Formula  System  Functional  Remark  Result
amorphous In-Zn oxide (In:Zn = 1:5)  O atom (bonded to 4 Zn; 3.22 Å from the defect) at interstitial H (charge -1; as H on metal; nearest metals In at 1.8 Å, Zn at 2.7 Å, In at 2.8 Å, Zn at 2.9 Å and Zn at 2.9 Å)  HSE06 on r2SCAN geometries  such values missed their lab check; a learned potential made the glass; usually not the lowest form at this charge; includes a lasting rearrangement of the glass  ¹⁷O NMR quadrupolar coupling parameter C_Q 0.69 MHz
amorphous mixed oxide of indium, gallium and zinc in the atomic proportions 5:1:6  O atom (bonded to 4 Zn; 3.86 Å from the defect) at an O vacancy (charge 0; the missing O was bonded to 1 In, 1 Ga and 2 Zn; nearest metals Ga at 1.4 Å, Zn at 1.6 Å, Zn at 1.7 Å, In at 2.7 Å and Zn at 3.3 Å)  DFT (r2SCAN)  such values missed their lab check; a learned potential made the glass; the sign means little, as η is near 1  ¹⁷O NMR quadrupolar coupling parameter C_Q 1.52 MHz; electric-field-gradient (EFG) asymmetry η 0.90
amorphous mixed oxide of indium, gallium and zinc in the atomic proportions 1:2:1  O atom (of a hydroxyl; neighbours In at 2.17 Å (which has 5 O), In at 2.26 Å (6 O), Zn at 2.26 Å (5 O); H at 0.971 Å; 0.97 Å from the defect) at interstitial H (charge +1; as a hydroxyl; nearest metals In at 2.6 Å, Zn at 2.7 Å, In at 2.8 Å, Zn at 2.9 Å and In at 3.0 Å)  HSE06 on r2SCAN geometries  such values missed their lab check; a learned potential made the glass  ¹⁷O NMR quadrupolar coupling parameter C_Q -6.73 MHz; electric-field-gradient (EFG) asymmetry η 0.80
a-InZnO (In:Zn = 2:1)  O atom (bonded to 2 In and 1 Zn; to 3 In and 1 Zn without the defect; 3.92 Å from the defect) at interstitial H (charge +1; as a hydroxyl; nearest metals Zn at 2.3 Å, Zn at 2.4 Å, In at 2.7 Å, Zn at 2.9 Å and In at 2.9 Å)  DFT (r2SCAN)  such values missed their lab check; a learned potential made the glass  ¹⁷O NMR quadrupolar coupling parameter C_Q 2.51 MHz; electric-field-gradient (EFG) asymmetry η 0.71
amorphous Ga-Zn oxide (Ga:Zn = 1:5)  O atom (bonded to 1 Ga and 3 Zn at 1.90 to 2.18 Å), defect-free, quenched sample 7  r2SCAN with semicore states  such values missed their lab check; a learned potential made the glass  ¹⁷O NMR quadrupolar coupling parameter C_Q -4.06 MHz
a-InGaO (In:Ga = 2:1)  O atom (bonded to 3 In and 1 Ga at 2.00 to 2.45 Å), pristine, quenched model 3  LAK on r2SCAN geometries  such values missed their lab check; a learned potential made the glass  ¹⁷O NMR quadrupolar coupling parameter C_Q 0.99 MHz
amorphous mixed oxide of indium, gallium and zinc in the atomic proportions 1:3:6  O atom (bonded to 1 In, 1 Ga and 2 Zn; 2.79 Å from the defect) at interstitial H (charge -1; as H on metal; nearest metals In at 1.8 Å, Zn at 1.9 Å, Zn at 2.5 Å, Zn at 3.0 Å and Zn at 3.0 Å)  HSE06 on r2SCAN geometries  such values missed their lab check; a learned potential made the glass; usually not the lowest form at this charge  ¹⁷O NMR quadrupolar coupling parameter C_Q 3.46 MHz
amorphous In-Ga-Zn oxide (In:Ga:Zn = 3:1:1)  O atom (bonded to 1 In, 1 Ga and 2 Zn; 2.64 Å from the defect) at an O vacancy with one H 3.6 Å away (charge -1; as H on metal; the missing O was bonded to 3 In; the metals nearest to the vacant site are Ga at 1.7 Å, In at 1.7 Å, In at 2.3 Å, In at 3.1 Å and In at 3.1 Å)  HSE06 on r2SCAN geometries  such values missed their lab check; a learned potential made the glass; it may ionize in a larger cell; metals trap two of the electrons, and in HSE06 such forms are almost never as stable as charge +1  ¹⁷O NMR quadrupolar coupling parameter C_Q 2.63 MHz
amorphous mixed oxide of indium, gallium and zinc in the atomic proportions 2:1:2  O atom (bonded to 2 In, 1 Ga and 1 Zn; 3.22 Å from the defect) at an O vacancy (charge +2; the missing O was bonded to 1 In, 1 Ga and 2 Zn; nearest metals Ga at 2.1 Å, Zn at 2.4 Å, In at 2.6 Å, Zn at 2.8 Å and In at 3.1 Å)  DFT (r2SCAN)  such values missed their lab check; a learned potential made the glass; includes a lasting rearrangement of the glass; the sign means little, as η is near 1  ¹⁷O NMR quadrupolar coupling parameter C_Q 1.48 MHz; electric-field-gradient (EFG) asymmetry η 0.98
amorphous mixed oxide of indium, gallium and zinc in the atomic proportions 2:3:1  O atom (bonded to 2 In and 1 Ga; 3.01 Å from the defect) at interstitial H (charge -1; as a hydroxyl; nearest metals Ga at 2.5 Å, In at 2.7 Å, Ga at 2.9 Å, In at 2.9 Å and Ga at 3.1 Å)  LAK on r2SCAN geometries  such values missed their lab check; a learned potential made the glass; metals trap two of the electrons, and in HSE06 such forms are almost never as stable as charge +1; the sign means little, as η is near 1  ¹⁷O NMR quadrupolar coupling parameter C_Q -4.02 MHz
amorphous In-Ga-Zn oxide (In:Ga:Zn = 1:1:2)  O atom (bonded to 1 In, 1 Ga and 1 Zn; to 1 In, 1 Ga and 2 Zn without the defect; 2.45 Å from the defect) at an O vacancy (charge +2; the missing O was bonded to 2 In, 1 Ga and 1 Zn; nearest metals In at 2.3 Å, Zn at 2.5 Å, Ga at 2.8 Å, In at 2.8 Å and Ga at 3.0 Å)  HSE06 on r2SCAN geometries  such values missed their lab check; a learned potential made the glass  ¹⁷O NMR quadrupolar coupling parameter C_Q 5.18 MHz
a-GaZnO (Ga:Zn = 1:1)  O atom (bonded to 1 Ga and 3 Zn; 3.24 Å from the defect) at interstitial H (charge +1; as a hydroxyl; nearest metals Ga at 2.4 Å, Ga at 2.5 Å, Zn at 2.8 Å, Zn at 2.8 Å and Ga at 3.0 Å)  DFT (r2SCAN)  such values missed their lab check; a learned potential made the glass; the sign means little, as η is near 1  ¹⁷O NMR quadrupolar coupling parameter C_Q -1.91 MHz; electric-field-gradient (EFG) asymmetry η 0.93
a-InGaO (In:Ga = 3:1)  O atom (bonded to 4 In; 3.12 Å from the defect) at an O vacancy holding one H (charge +1; as H on metal; the missing O was bonded to 3 In and 1 Ga; nearest metals In at 2.1 Å, Ga at 2.2 Å, In at 2.2 Å, In at 2.5 Å and In at 3.4 Å)  DFT (r2SCAN)  such values missed their lab check; a learned potential made the glass  ¹⁷O NMR quadrupolar coupling parameter C_Q 2.56 MHz; electric-field-gradient (EFG) asymmetry η 0.89
a-InGaO (In:Ga = 1:5)  O atom (bonded to 1 In and 3 Ga; to 1 In and 2 Ga without the defect; 2.70 Å from the defect) at an O vacancy with two H 3.9 and 4.1 Å away (charge 0; as two H on metals; the missing O was bonded to 3 Ga; the metals nearest to the vacant site are Ga at 2.1 Å, Ga at 2.1 Å, Ga at 2.8 Å, Ga at 2.9 Å and Ga at 2.9 Å)  LAK on r2SCAN geometries  such values missed their lab check; a learned potential made the glass; includes a lasting rearrangement of the glass  ¹⁷O NMR quadrupolar coupling parameter C_Q 1.99 MHz
amorphous mixed oxide of indium, gallium and zinc in the atomic proportions 2:1:1  O atom (bonded to 2 In and 2 Zn; 3.07 Å from the defect) at an O vacancy holding one H (charge +1; as H on metal; the missing O was bonded to 3 In and 1 Zn; nearest metals In at 2.0 Å, Zn at 2.0 Å, In at 2.3 Å, In at 2.4 Å and Ga at 3.2 Å)  HSE06 on r2SCAN geometries  such values missed their lab check; a learned potential made the glass  ¹⁷O NMR quadrupolar coupling parameter C_Q 2.65 MHz
a-GaZnO (Ga:Zn = 2:1)  O atom (bonded to 1 Ga and 3 Zn at 1.89 to 2.12 Å), pristine, quenched model 3  r2SCAN with semicore states  such values missed their lab check; a learned potential made the glass  ¹⁷O NMR quadrupolar coupling parameter C_Q -1.56 MHz